Simulation summary

Calculations on InGaS$_{2}$ (No. 186) with PBE+D3(BJ) yield an electron effective mass of 0.17 electron masses.
Calculations on ScBN$_{2}$ (No. 59) (using the AlBN$_{2}$ cell parameters) with optB88-vdW yield an electron effective mass of 0.66 electron masses.
Calculations on HfSiO$_{4}$ (hafnium orthosilicate) (No. 216) with PBE yield an electron effective mass of 0.65 electron masses.
Calculations on HfTiO$_{4}$ (hafnium titanate) (No. 30) with PBE yield an electron effective mass of 1.97 electron masses.
Calculations on MgZn$_{3}$O$_{4}$ (No. 25) with PBE+U yield an electron effective mass of 0.26 electron masses.
Calculations on B2NP (R3m) with SCAN yield an electron effective mass of 0.40 electron masses.
In the lab, unstrained SiC (α, P63mc) shows an electron mass of 0.6 m_e (averaged effective mass). Calculations on 21R-SiC (R3m) (+1% biaxial strain in the (0001) plane) with GFN1-xTB (tight binding) yield an electron effective mass of 0.59 electron masses.
With PBEsol, we obtain for half-Heusler TaFeSb an electron effective mass of 0.34 electron masses.
Calculations on SnGeO2 (Pmn21) with LDA (remark: doubtful) yield an electron effective mass of 0.50 electron masses.
Calculations on HfTiS$_{4}$ (No. 59) with PBEsol yield an electron effective mass of 1.28 electron masses.
Experiment gives AgCl (Fm-3m) an electron mass of 0.43 m_e. Calculations on NaCl-type silver(I) chloride with r²SCAN yield an electron effective mass of 0.29 electron masses.
With PBE, we obtain for Na2PtO2 (Immm) (-1.2% biaxial strain in the (001) plane) an electron effective mass of 0.85 electron masses.
Calculations on MgS (magnesium sulphide) (No. 186) with PBEsol yield an electron effective mass of 0.25 electron masses.
With r²SCAN, we obtain for LaBiAl$_{2}$O$_{6}$ (No. 164) an electron effective mass of 0.49 electron masses.
Calculations on Pb$_{6}$Zn$_{2}$S$_{3}$Se$_{5}$ (No. 6) with r²SCAN yield an electron effective mass of 0.36 electron masses.
Calculations on Pb$_{2}$TiSnO$_{6}$ (No. 123) with LDA yield an electron effective mass of 0.28 electron masses.